Computed values

Q: What does HSE06 give for the W–S complex (W_Hf–S_O) in monoclinic HfO2 (charge 0, spin 1, on the O site with 3 Hf at a mean 2.08 Å, about C1 symmetry, nucleus: Hf with 7 O at 2.04 to 2.23 Å, 3.49 Å from the atom with the most spin)?
A: The integrated spin magnetization in the atom's Voronoi volume is 0.003 electrons and the atomic d spin population ρ_d (PAW sphere) is 0.002 electrons.